First-principles data

Crystal & Symmetry & Functional & Result \\
\hline
FeZrC & P$\bar{6}$2m, no. 189 & r2SCAN meta-GGA & largest spin moment within a sphere 1.71 μB \\
PtZrSr & P4/nmm, no. 129 & r2SCAN meta-GGA & reflectance (450 nm) 30 %; reflectance (550 nm) 47 %; reflectance (633 nm) 54 %; reflectance (650 nm) 52 % \\